Simulation summary

crystal  space group  system  method  remark  result
intermetallic Nb3Au2  I4/mmm  Co_Au, 10% Co substitution  HSE06 hybrid DFT  -  density of states within about 0.4 eV of the Fermi level 0.531 states/eV per atom
FeRh2In  Fm-3m  Ag substituting for Rh, 1 in 16  r2SCAN+rVV10  -  density of states within about 0.4 eV of the Fermi level 0.726 states/eV per atom; spin polarisation near the Fermi level -52.22 %; net spin moment of the cell 36.34 μB; largest spin moment on one atom 3.510 μB
calcium rhodium silver nitride (Ca2RhAgN)  P4/mmm  Cd_Ca, substitution level 1/12  r2SCAN meta-GGA  -  density of states within about 0.4 eV of the Fermi level 0.360 states/eV per atom
intermetallic LaNi3PtGa6  Amm2  -  DFT-LDA  -  density of states within about 0.4 eV of the Fermi level 0.406 states/eV per atom
calcium thallium nitride (Ca3TlN)  Pm-3m  Ca_i^×, 40 atoms/cell  DFT-LDA  -  density of states within about 0.4 eV of the Fermi level 0.668 states/eV per atom
intermetallic V2Pt9Au  P4/mmm  Au_V^×, 24 atoms/cell  DFT (PBEsol)  -  density of states within about 0.4 eV of the Fermi level 1.001 states/eV per atom; net spin moment of the cell 0.000 μB; largest spin moment on one atom 0.000 μB
intermetallic RuCo5  P-3m1  -  MS-B86bl  -  density of states within about 0.4 eV of the Fermi level 0.901 states/eV per atom; spin polarisation near the Fermi level -48.84 %; largest spin moment on one atom 1.806 μB
Mo5Cr4  I4/mmm  neutral Cr vacancy, 27-atom cell  DFT (PBEsol)  doubtful  density of states within about 0.4 eV of the Fermi level 0.812 states/eV per atom
ordered Sc3Ga0.25Al0.75  P4/mmm  V_Sc^× (site 4 of 5), 32 atoms/cell  r2SCAN meta-GGA  -  density of states within about 0.4 eV of the Fermi level 1.228 states/eV per atom
ZrTiMoCu  F-43m  Ta substituting for Ti, 1 in 8  WC  -  density of states within about 0.4 eV of the Fermi level 0.796 states/eV per atom
intermetallic Co3CuAu4In4  P2/m  -  r2SCAN meta-GGA  -  density of states within about 0.4 eV of the Fermi level 0.443 states/eV per atom; spin polarisation near the Fermi level -24.82 %; largest spin moment on one atom 1.706 μB; energy of mixing from CuAuIn and CoAuIn in the Imma structure -0.101 meV/atom
Nb3WMo2  Imma  -  r2SCAN meta-GGA  -  density of states within about 0.4 eV of the Fermi level 0.672 states/eV per atom
CaPdSn  P31m  -  r2SCAN+rVV10  -  density of states within about 0.4 eV of the Fermi level 0.438 states/eV per atom
MgSn2  P-62m  -  AM05  -  density of states within about 0.4 eV of the Fermi level 0.516 states/eV per atom
lanthanum gold germanide (LaAuGe)  P-6m2  Zn_Ge, substitution level 1/12  DFT (PBEsol)  -  density of states within about 0.4 eV of the Fermi level 0.634 states/eV per atom
yttrium scandium oxide (Y3ScO)  R-3m  -  r2SCAN meta-GGA  -  density of states within about 0.4 eV of the Fermi level 1.157 states/eV per atom
intermetallic HfZrAuAg  P4mm  Au_Zr^×, 32 atoms/cell  r2SCAN meta-GGA  -  density of states within about 0.4 eV of the Fermi level 0.531 states/eV per atom
magnesium nickel phosphide (MgNi4P2)  P42/mnm  -  HISS  -  density of states within about 0.4 eV of the Fermi level 0.355 states/eV per atom
intermetallic MnRuRh2Ga2  Cm  -  DFT (PBEsol)  -  density of states within about 0.4 eV of the Fermi level 0.507 states/eV per atom; spin polarisation near the Fermi level 47.08 %; largest spin moment on one atom 3.275 μB; energy of mixing from MnRh3Ga2 and MnRu3Ga2 in the Cmmm structure -1.057 meV/atom
ordered In0.6Ga0.4Te  C2/m  -  DFT (PBEsol)  -  density of states within about 0.4 eV of the Fermi level 0.416 states/eV per atom
intermetallic YAg2Al  Fm-3m  Au_Ag, substitution level 1/32  r2SCAN meta-GGA  doubtful: the k-mesh, or the interpolation on it, may be too coarse  density of states within about 0.4 eV of the Fermi level 0.436 states/eV per atom
intermetallic Pt2Pd8Bi  P-1  V_Pt^×, 33 atoms/cell  MS-PBEl  -  density of states within about 0.4 eV of the Fermi level 1.198 states/eV per atom
TaMo3Se7Te  Cm  V_Mo^× (next to 6 Se), 24 atoms/cell  r2SCAN meta-GGA  -  density of states within about 0.4 eV of the Fermi level 0.296 states/eV per atom
zirconium lead telluride (Zr5Pb3Te)  P63/mcm  Hf_Zr (8-fold site), substitution level 1/20  r2SCAN+SOC  -  density of states within about 0.4 eV of the Fermi level 0.472 states/eV per atom
gold tin antimonide (Au5Sn2Sb2)  C2/m  V_Sn^×, 27 atoms/cell  r2SCAN meta-GGA  -  density of states within about 0.4 eV of the Fermi level 0.371 states/eV per atom
alpha′-Ag3In  Pm-3m  -  vdW-DF3-opt2  -  density of states within about 0.4 eV of the Fermi level 0.329 states/eV per atom
titanium nickel antimonide (Ti2Ni9Sb)  P4/mmm  V_Ni^× (site 2 of 4), 48 atoms/cell  DFT (PBEsol)  -  density of states within about 0.4 eV of the Fermi level 0.503 states/eV per atom
Fe5CoNi4  P4/mmm  Zn substituting for Fe (site 2 of 3), 10% Zn  MS-B86bl  -  density of states within about 0.4 eV of the Fermi level 0.647 states/eV per atom; spin polarisation near the Fermi level -46.39 %; net spin moment of the cell 32.59 μB; largest spin moment on one atom 2.752 μB
intermetallic LaYPt2  Amm2  -  r2SCAN+D3(BJ)-ATM  -  density of states within about 0.4 eV of the Fermi level 0.647 states/eV per atom
ScZrCu4Ga2  P-6m2  -  r2SCAN meta-GGA  -  density of states within about 0.4 eV of the Fermi level 0.418 states/eV per atom
famatinite-type Cu3AsSe4  -  P_Cu (site 2 of 2), substitution level 1/12  vdW-DF3-opt2  -  density of states within about 0.4 eV of the Fermi level 0.424 states/eV per atom
Nb2BGe  P63/mmc  Ga_Ge, substitution level 1/8  SCAN  -  density of states within about 0.4 eV of the Fermi level 0.432 states/eV per atom